one Ne atom on free-standing graphene with a divacancy whose 4 rim atoms each carry one H was studied in transition-state theory on r2SCAN+rVV10 (remark: not checked against measurements; rough, by a factor of ten or more; no tunnelling), where its log10 of the through-sheet barrier-crossing rate (s⁻¹ per pore, from the gas phase at 1 bar, 25 °C) equals -49.4, its log10(A/s⁻¹) for barrier crossing through the sheet, per pore, from the gas at 1 bar and 25 °C equals 5.5, its log10 of the through-sheet barrier-crossing rate (s⁻¹ per pore, from the gas phase at 1 bar, 400 °C) equals -18.5 and its log10(A/s⁻¹) for barrier crossing through the sheet, per pore, from the gas at 1 bar and 400 °C equals 5.8. one F guest atom on suspended monolayer graphene with a V$_2$ vacancy in which the 4 rim carbons are replaced by O was studied in transition-state theory on rev-vdW-DF2 on r2SCAN+rVV10 geometries (remark: not checked against measurements; the atom probably desorbs more easily than it passes; rough, by a factor of ten or more; no tunnelling), where its base-10 logarithm of the through-sheet barrier-crossing rate in s⁻¹ (from the landing position, 25 °C) equals -59.2 and its base-10 logarithm of the through-sheet barrier-crossing rate in s⁻¹ (from the landing position, 400 °C) equals -19.1. an isolated Cl atom on free-standing pristine single-layer 1H-MoS$_2$ was studied in transition-state theory on rev-vdW-DF2 on r2SCAN+rVV10 geometries (remark: not checked against measurements; bonds of the sheet break open; new bonds form within the sheet; the atom probably desorbs more easily than it passes; rough, by a factor of ten or more; no tunnelling), where its base-10 logarithm of the through-sheet barrier-crossing rate in s⁻¹ (from the landing position, 25 °C) equals -117.0 and its base-10 logarithm of the through-sheet barrier-crossing rate in s⁻¹ (from the landing position, 400 °C) equals -45.6. Within transition-state theory on RPBE-D3(0) on r2SCAN+rVV10 geometries, atomic silicon (one atom) on a freestanding monolayer h-BN nanosheet with a single B-site vacancy (remark: not checked against measurements; only between two bound sites, not for getting free; leaving the opening costs more; rough, by a factor of ten or more; no tunnelling) is found to have a base-10 logarithm of the through-sheet barrier-crossing rate in s⁻¹ (from the landing position, 25 °C) of -26.7 and a base-10 logarithm of the through-sheet barrier-crossing rate in s⁻¹ (from the landing position, 400 °C) of -4.6. Within transition-state theory on HSE06-D3(BJ) on r2SCAN+rVV10 geometries, one He atom on suspended single-layer 1H-MoS$_2$ with one upper-face S replaced by O (remark: not checked against measurements; rough, by a factor of ten or more; no tunnelling) is found to have a log10 of the through-sheet barrier-crossing rate (s⁻¹ per pore, from the gas phase at 1 bar, 25 °C) of -85.8 and a log10 of the through-sheet barrier-crossing rate (s⁻¹ per pore, from the gas phase at 1 bar, 400 °C) of -34.3. Within transition-state theory on rev-vdW-DF2 on r2SCAN+rVV10 geometries, one Br atom on free-standing graphene with a divacancy whose 4 rim atoms are replaced by O (remark: not checked against measurements; bonds of the sheet break open; the atom probably desorbs more easily than it passes; rough, by a factor of ten or more; no tunnelling) is found to have a base-10 logarithm of the through-sheet barrier-crossing rate in s⁻¹ (from the landing position, 25 °C) of -43.2 and a base-10 logarithm of the through-sheet barrier-crossing rate in s⁻¹ (from the landing position, 400 °C) of -13.0. Within transition-state theory on r2SCAN+rVV10, one Se atom on suspended single-layer 1H-MoS$_2$ with one upper-face S replaced by O (remark: not checked against measurements; bonds of the sheet break open; new bonds form within the sheet; the atom probably desorbs more easily than it passes; rough, by a factor of ten or more; no tunnelling) is found to have a log10 of the hopping rate through the sheet in s⁻¹ from the landing site of a guest approaching from above, 25 °C of -111.3, a log10 of the prefactor for crossing the barrier through the sheet in s⁻¹ (from where it lands from above, 25 °C) of 11.8, a log10 of the hopping rate through the sheet in s⁻¹ from the landing site of a guest approaching from above, 400 °C of -42.7 and a log10 of the prefactor for crossing the barrier through the sheet in s⁻¹ (from where it lands from above, 400 °C) of 11.8. one S atom on a suspended h-BN monolayer with a V_B whose 3 rim atoms are O-substituted was studied in transition-state theory on r2SCAN+rVV10 (remark: not checked against measurements; bonds of the sheet break open; the atom probably desorbs more easily than it passes; rough, by a factor of ten or more; no tunnelling), where its base-10 logarithm of the through-sheet barrier-crossing rate in s⁻¹ (from the landing position, 25 °C) equals -31.2, its log10 of the attempt frequency in s⁻¹ for penetrating the sheet from the landing site, 25 °C equals 11.7, its base-10 logarithm of the through-sheet barrier-crossing rate in s⁻¹ (from the landing position, 400 °C) equals -7.2 and its log10 of the attempt frequency in s⁻¹ for penetrating the sheet from the landing site, 400 °C equals 11.8.